DFT results

Nb2CAl MAX phase (P63/mmc)
functional: LAK
electronic DOS in a window of about ±0.2 eV centered on the Fermi energy: 0.350 states/eV per atom

ZrTi4N5 (Immm), at 6 GPa
functional: DFT-PBEsol
electronic DOS in a window of about ±0.2 eV centered on the Fermi energy: 0.382 states/eV per atom

monoclinic PdPtTe4 (C2/m, monoclinic), biaxially strained by +1.6% in the (001) plane
functional: DFT-PBE
electronic DOS in a window of about ±0.2 eV centered on the Fermi energy: 0.458 states/eV per atom

cubic ReMgSr2O6 (Fm-3m, cubic), shear strain of +2.4% between the [001] and [110] directions
functional: DFT-PBE
electronic DOS in a window of about ±0.2 eV centered on the Fermi energy: 0.367 states/eV per atom
near-E_F spin polarization: 75.75 %
maximum site-projected spin moment: 0.733 μB
elastic strain energy: 1.761 meV atom⁻¹
τ: 1.862 GPa

monoclinic Co4YLaP4 (C2/m, monoclinic), spin-unpolarized
functional: r2SCAN+rVV10
electronic DOS in a window of about ±0.2 eV centered on the Fermi energy: 1.197 states/eV per atom

ordered TiS0.5Se1.5, 2D sheet, uniaxial strain of +1.5% in the sheet plane, transverse to the shortest primitive vector
functional: LDA (VWN)
remark: doubtful
electronic DOS in a window of about ±0.2 eV centered on the Fermi energy: 0.239 states/eV per atom

bcc cesium
functional: optB88-vdW
electronic DOS in a window of about ±0.2 eV centered on the Fermi energy: 1.291 states/eV per atom
mean Fermi speed: 5.159 10⁵ m/s
G_VRH: 0.76 GPa
VRH Young's modulus: 2.10 GPa
C11: 3.21 GPa
C12: 2.89 GPa
measured: shear modulus = 0.65 GPa (bcc), Young's modulus = 1.7 GPa (bcc, 298 K), C11 = 2.45 GPa (0 K), C12 = 2.06 GPa (cubic, single crystal, 78 K)

TiWTe4, 2D sheet
functional: DFT (r2SCAN)
electronic DOS in a window of about ±0.2 eV centered on the Fermi energy: 0.499 states/eV per atom

orthorhombic AlGa3Ni2La2 (Amm2, orthorhombic), biaxially strained by +1.5% in the (010) plane
functional: DFT-PBE
electronic DOS in a window of about ±0.2 eV centered on the Fermi energy: 0.725 states/eV per atom
elastic strain energy: 4.894 meV atom⁻¹
mean in-plane stress (negative in compression): 2.489 GPa

Sr3Ca3Au2ZnHg (Amm2), +2.4% biaxial strain in the (001) plane
functional: DFT-PBEsol
remark: doubtful
electronic DOS in a window of about ±0.2 eV centered on the Fermi energy: 0.624 states/eV per atom

Ba2FeTaO6 (P4/mmm)
functional: PBE+U
electronic DOS in a window of about ±0.2 eV centered on the Fermi energy: 0.027 states/eV per atom
near-E_F spin polarization: 46.88 %
maximum site-projected spin moment: 4.210 μB

hexagonal AlTa4GeC2 (P-6m2, hexagonal)
functional: AM05
electronic DOS in a window of about ±0.2 eV centered on the Fermi energy: 0.358 states/eV per atom